## N4 Nb2 Ti1 Zr1 [P3m1], O_N defect (next to 3 Nb and 3 Ti), 1 out of 16
GGA-PBEsol results
substitution energy E_sub: -1.43 eV

## Al2 S1 Se2 [Imm2]
HSE results
lattice constant a: 3.832 Å
length of lattice vector b: 11.41 Å
length of lattice vector c: 5.613 Å

## NiAs-type SnCu, Mn_Sn defect, 1 out of 16
LDA results
mean density of states in a window of roughly ±0.4 eV centred on EF: 0.359 states/eV per atom
electron spin polarization in an energy window around EF: -8.65 %
total magnetic moment per cell: 4.428 μ_B
highest spin magnetic moment among all atomic sites: 3.920 μ_B

## Sr5 Zn6 [C2/m], Li_Zn defect (site 3 of 3), 1 out of 18
r²SCAN+D3(BJ)-ATM results
mean density of states in a window of roughly ±0.4 eV centred on EF: 0.797 states/eV per atom

## Ag1 Cu3 Ti2 [P3m1], (11-20)-oriented surface, thickness t = 4.0 Å
vdW-DF2 results
remark: doubtful: it includes the strain energy of another functional's geometry
specific surface energy: 0.94 J/m2

## Nb1 Rh5 Si1 [P4/mmm], v_Si^× defect, calculated in a cell of 28 atoms
r²SCAN results
mean density of states in a window of roughly ±0.4 eV centred on EF: 0.824 states/eV per atom

## γ-PbGe4O9, v_O^× defect (site 2 of 5), calculated in a cell of 28 atoms
HSE results
theoretical widest gap in the density of states around EF: 3.492 eV
theoretical electronic gap between occupied and empty levels: 3.492 eV

## Al4 As1 In1 P4 [R3m], (11-20)-oriented surface, thickness t = 4.0 Å
HSE results
theoretical VBM–CBM gap: 2.89 eV

## Sb1 Te1 [P-3m1], Be_Sb defect (site 2 of 3), 1 out of 18
r²SCAN+rVV10 results
lattice constant a: 4.265 Å
length of lattice vector c: 24.53 Å
mean dopant–neighbour distance over the 6 closest atoms: 3.155 Å
relative variation of the volume per atom: -0.723 %

## La1 Rb1 Se2 [R-3m], (11-20)-oriented surface, thickness t = 4.4 Å
PET-OMat-S+D3(BJ) (machine-learned potential) results
specific surface energy: 0.57 J/m2

## Cu1 S2 Zn1 [P-4m2]
PBEsol+D3(BJ) results
theoretical VBM–CBM gap: 0.00 eV

## Sr2Pt2Al3 [C2/m], (001) surface, 6.5 Å film
r²SCAN results
mean NN distance: 2.703 Å
separation of the film's two opposite outermost atomic planes: 5.170 Å
smallest interatomic separation: 2.500 Å

## Fe1 Se1 Te1 [P2/m], v_Se^× defect, calculated in a cell of 24 atoms
HSE results
remark: doubtful: the k-points may have missed a band edge, or a crossing of bands
theoretical widest gap in the density of states around EF: 0.340 eV
theoretical electronic gap between occupied and empty levels: 0.340 eV

## NbRhCu4 [F-43m], Mo substituting for Nb, 1 in 4
MACE-MPA-0 (machine-learned potential) results
substitution energy E_sub: 1.31 eV

## Co4NiCu2 [R3m], (11-20) surface, 4.9 Å film
r²SCAN results
E_vac − EF: 4.46 eV

## Cd7 Mg1 Se6 Te2 [C2], Cd_Te^× defect, 32-atom host supercell, chemical potentials taken from the elemental phases
r²SCAN+D3(BJ)-ATM results
remark: doubtful: it includes the strain energy of another functional's geometry
ΔEf: 3.02 eV

## Hf2PtS3Se3, sheet
HISS results
E_vac − E_VBM: 6.61 eV

## Ge3 Ni5 [P63/mcm], v_Ni^× defect (8-fold site), calculated in a cell of 32 atoms
LDA results
mean density of states in a window of roughly ±0.4 eV centred on EF: 0.441 states/eV per atom

## B3 Fe2 Ru1 [R32]
r²SCAN results
mean atomic volume: 8.8 Å³ per atom

## Al1 Ca1 Pt1 [P4/nmm], Na_Ca defect, 1 out of 8
r²SCAN results
substitution energy E_sub: 1.08 eV

## In1 Sr3 Zn1 [Cmcm], (001)-oriented surface, thickness t = 11.3 Å
HSE results
theoretical VBM–CBM gap: 0.00 eV

## Al2 Ni3 Pt3 [Fmmm]
PET-OMat-S (machine-learned potential) results
remark: doubtful: the cell and its end members may not have kept one structure
Ni3Al–Pt3Al mixing energy (Pm-3m endmembers as reference): -47.97 meV atom⁻¹

## Al1 Ca2 Sr1 [P4mm], (110)-oriented surface, thickness t = 5.4 Å
AM05 results
E_vac − EF: 1.66 eV

## Cu2 Rh1 [P-3m1], Ag_Rh defect, 1 out of 9
rev-vdW-DF2 results
remark: doubtful: it includes the strain energy of another functional's geometry
substitution energy E_sub: 0.44 eV